Computed values

amorphous InGaZnO4 of low density (5.53 g/cm³), O atom (bonded to 2 In and 2 Zn at 1.90 to 2.33 Å), defect-free, quenched sample 6
functional: r2SCAN
remark: such values missed their lab check; a learned potential made the glass
¹⁷O quadrupolar coupling constant C_Q: 2.37 MHz
EFG tensor asymmetry: 0.47